DFT (PBEsol) gives CaLaS2 [R-3m] an electronic DOS in a window of about ±0.2 eV centered on the Fermi energy of 0.388 states/eV per atom, an avg. Fermi velocity v_F of 5.632 10⁵ m/s, a Voigt–Reuss–Hill shear modulus of 41.71 GPa, a polycrystalline Young's modulus (Hill) of 105.2 GPa, a C11 of 125.5 GPa and a C12 of 38.08 GPa.
DFT-LDA gives Cu2HgPbS2Te2 [Fmm2] an electronic DOS in a window of about ±0.2 eV centered on the Fermi energy of 0.319 states/eV per atom.